First-principles data

amorphous InGaZnO₄ cooled from the melt at 3 K/ps, In atom (bonded to 6 O; 3.87 Å from the defect) at an O vacancy (charge +2; the missing O was bonded to 1 In, 1 Ga and 2 Zn; nearest metals Zn at 2.1 Å, Zn at 2.3 Å, In at 2.5 Å, Zn at 3.0 Å and Ga at 3.1 Å) by r²SCAN (remark: not checked against measurements; a learned potential made the glass; includes a lasting rearrangement of the glass; without the cell's charged background, about 0.2 eV higher per unit of positive charge; with the core hole its sign may differ) => initial-state In 1s binding-energy shift (relative to its element's mean in the defect-free film) 0.21 eV, initial-state In 1s binding-energy shift (relative to the same atom without the defect) 0.47 eV